amorphous indium-zinc oxide (1:5 In:Zn), O atom (bonded to 4 Zn; 3.15 Å from the defect) at interstitial H (charge +1; as a hydroxyl; nearest metals Zn at 2.4 Å, Zn at 2.4 Å, Zn at 2.4 Å, Zn at 2.5 Å and Zn at 2.5 Å)
functional: LAK on r²SCAN geometries
remark: such values missed their lab check; a learned potential made the glass
C_Q(¹⁷O): 2.52 MHz

amorphous InGaZnO4 (cooled at 270 K/ps), O atom (bonded to 1 Ga and 2 Zn; 3.10 Å from the defect) at an O vacancy holding one H (charge +1; as H on metal; the missing O was bonded to 2 In and 2 Zn; nearest metals Zn at 2.0 Å, Zn at 2.0 Å, In at 2.1 Å, Zn at 3.2 Å and Ga at 3.3 Å)
functional: r²SCAN
remark: such values missed their lab check; a learned potential made the glass; includes a lasting rearrangement of the glass
C_Q(¹⁷O): 5.64 MHz
EFG asymmetry parameter η: 0.20